First-principles data

compound  space group  theory  net moment [μB/atom]
Ti6Al2C  Fm-3m, no. 225  r²SCAN  0.3